DFT results

With harmonic transition-state theory on optB88-vdW//rev-vdW-DF2, we obtain for the surface reaction CH2CH(CH2)O_ads → CH2CHO_ads + CH2_ads over Mo(110) (remark: the same calculation in rev-vdW-DF2 missed its lab check on barriers) a log10 k_fwd (s⁻¹) at 200 °C of 8.4, a log10 k_fwd (s⁻¹) at 300 °C of 9.3, a log10 k_fwd (s⁻¹) at 400 °C of 9.9 and a log10 of the backward rate constant in site⁻¹ s⁻¹ at 300 °C and unit coverages of 4.2.
Calculations on an O atom (bonded to 3 In; 2.77 Å from the defect) at an O vacancy holding one H (charge -1; as H on metal; the missing O was bonded to 2 In and 1 Ga; nearest metals Ga at 1.7 Å, In at 1.8 Å, In at 2.2 Å, Ga at 3.3 Å and Zn at 3.5 Å) in amorphous InGaZnO4 (cooled at 3 K/ps) with LAK on r2SCAN geometries (remark: such values missed their lab check; a learned potential made the glass; it may ionize in a larger cell; metals trap two of the electrons, and in HSE06 such forms are almost never as stable as charge +1) yield a ¹⁷O quadrupole coupling constant (C_Q) of 4.30 MHz.